Calculated properties

cubic NbTiSrBaO6 in F-43m, No. 216, on the lattice of BaSrZrNbO6 / DFT (r2SCAN) / avg. NN distance rNN: 2.231 Å / average Ti-site bond length (6 nearest neighbors): 2.064 Å
monoclinic Ga3IrY2 in Cm, No. 8 / DFT (LDA) / density of states within about 0.2 eV of the Fermi energy: 0.559 states/eV per atom
tetragonal Sn2ZnCdSb4 in I-4, No. 82 / HISS / me*: 0.04 m0
monoclinic AlIn2P3 in Cm, No. 8 / DFT-PBEsol / softest optical mode frequency at q = 0 (negative if unstable): 37.04 cm⁻¹